{"compound": "Al(CH3)3 adsorbed on Al-terminated Al3Ta(110) precovered with 8.6 Cl per nm²", "system": "1.4 nm² cell", "method": "rev-vdW-DF2", "remark": "this method missed its lab check on clean surfaces; the surface itself rearranges; the layer rearranges into a lower form than its reference; the layer has a lower arrangement that the search missed; may include a further rebuilding of the surface", "energy of adsorption (negative = exothermic) [eV]": -0.54}
{"compound": "H2_ad on the molybdenum (321) facet already bearing Cp ligands at a surface density of 2.4 nm⁻²", "system": "1.67 nm² cell", "method": "optB88-vdW//rev-vdW-DF2", "remark": "the same calculation in rev-vdW-DF2 missed its lab check on clean surfaces; the layer has a lower arrangement that the search missed", "energy of adsorption (negative = exothermic) [eV]": -0.41}
{"compound": "MeOH adsorbed on bare β-Si3N4(10-10)", "system": "coverage 0.76 per nm², intact", "method": "RPBE-D3//r2SCAN+rVV10", "remark": "not checked against measurements", "adsorption energy, defined as E(adsorbate/surface) − E(surface) − E(free adsorbate) [eV]": -1.58}
{"compound": "H2O on Ru(0001) with 0.6 p-cymene nm⁻² preadsorbed", "system": "1.59 nm² cell, cymene: p-cymene", "method": "optB88-vdW//rev-vdW-DF2", "remark": "the same calculation in rev-vdW-DF2 missed its lab check on clean surfaces", "energy of adsorption (negative = exothermic) [eV]": -0.55}
{"compound": "SiH2I2 on Si-terminated NiSi2(111) with 7.8 preadsorbed CO per nm²", "system": "1.15 nm² cell", "method": "r2SCAN+rVV10//rev-vdW-DF2", "remark": "the same calculation in rev-vdW-DF2 missed its lab check on clean surfaces; the surface itself rearranges; the layer rearranges into a lower form than its reference; the layer has a lower arrangement that the search missed; the layer is metastable", "energy of adsorption (negative = exothermic) [eV]": -0.51, "change in adsorption energy relative to the clean surface (positive = weaker binding) [eV]": 0.03}
{"compound": "Al(N(CH3)2)2Cl adsorbed on Al-terminated NiAl(100)", "method": "optB88-vdW//rev-vdW-DF2", "remark": "the same calculation in rev-vdW-DF2 missed its lab check", "energy of adsorption (negative = exothermic) [eV]": -3.68, "formation energy w.r.t. Al(s) + CH4(g) + NH3(g) + HCl(g) + H2(g) [eV]": -1.81}
{"compound": "RuCp2 + clean TiC(100) adsorption system", "system": "coverage 0.82 per nm², intact", "method": "rev-vdW-DF2", "remark": "the same calculation in r2SCAN+rVV10 missed its lab check", "adsorption energy, defined as E(adsorbate/surface) − E(surface) − E(free adsorbate) [eV]": -0.55}
{"compound": "adsorption of O3 on InP(100)-(2×2) with P–P dimers, each bonded to one H", "system": "coverage 0.72 per nm², intact", "method": "r2SCAN+rVV10", "remark": "not checked against measurements; at best metastable, as a reacted form is lower in r2SCAN+rVV10; a bond of the surface opens", "adsorption energy, defined as E(adsorbate/surface) − E(surface) − E(free adsorbate) [eV]": -2.90}
{"compound": "HCl adsorbed on Al/Cu-terminated θ-CuAl2(101)", "method": "optB88-vdW//rev-vdW-DF2", "remark": "the same calculation in rev-vdW-DF2 missed its lab check", "energy of adsorption (negative = exothermic) [eV]": -0.28}
{"compound": "Mo(N(CH3)2)4 adsorbed on Si-terminated tetragonal MoSi2(112) precovered with 4.8 CH3 per nm²", "system": "1.65 nm² cell", "method": "optB88-vdW//rev-vdW-DF2", "remark": "the same calculation in rev-vdW-DF2 missed its lab check on clean surfaces", "energy of adsorption (negative = exothermic) [eV]": -1.02}
{"compound": "Si3H8 on PtSi(011) (axes b < a < c), Si termination, precovered with 5.1 F per nm²", "system": "1.58 nm² cell", "method": "r2SCAN+rVV10//rev-vdW-DF2", "remark": "the same calculation in rev-vdW-DF2 missed its lab check on clean surfaces; it may split as it lands", "energy of adsorption (negative = exothermic) [eV]": -0.61, "change in adsorption energy relative to the clean surface (positive = weaker binding) [eV]": -0.09}
{"compound": "BCl3 on the AlN(10-10) surface, terminated by F on the outermost Al and H on the outermost N, one per atom", "system": "coverage 1.08 per nm², intact", "method": "RPBE-D3//r2SCAN+rVV10", "remark": "not checked against measurements; at best metastable, as a reacted form is lower in r2SCAN+rVV10", "adsorption energy, defined as E(adsorbate/surface) − E(surface) − E(free adsorbate) [eV]": -0.39}
{"compound": "Zr(NEtMe)4 adsorbed on bare hexagonal La2O3(0001)", "system": "coverage 0.83 per nm², intact", "method": "ωB97M-V//r2SCAN+rVV10", "remark": "not checked against measurements", "adsorption energy, defined as E(adsorbate/surface) − E(surface) − E(free adsorbate) [eV]": -2.91}
{"compound": "MgCp2 adsorbed on bare anatase TiO2(101)", "system": "coverage 0.86 per nm², intact", "method": "rev-vdW-DF2//r2SCAN+rVV10", "remark": "not checked against measurements; partly dissociated, with a bond stretched by over 18%", "adsorption energy, defined as E(adsorbate/surface) − E(surface) − E(free adsorbate) [eV]": -1.18}
{"compound": "N2O on clean In0.5Ga0.5As(110)", "system": "coverage 0.69 per nm², intact", "method": "ωB97M-V//r2SCAN+rVV10", "remark": "the same calculation in r2SCAN+rVV10 missed its lab check; the alloy is an ordered stand-in", "adsorption energy, defined as E(adsorbate/surface) − E(surface) − E(free adsorbate) [eV]": -0.36}
{"compound": "RhF6 adsorbed on NH-precovered Rh(111) with 6.0 NH per nm²", "system": "1.01 nm² cell", "method": "r2SCAN+rVV10//rev-vdW-DF2", "remark": "the same calculation in rev-vdW-DF2 missed its lab check on clean surfaces; the energy of spin polarization is rev-vdW-DF2's; the layer rearranges into a higher form than its reference, and a lower one may exist; the slab's lower magnetic state isn't used", "energy of adsorption (negative = exothermic) [eV]": -5.46, "change in adsorption energy relative to the clean surface (positive = weaker binding) [eV]": -0.74}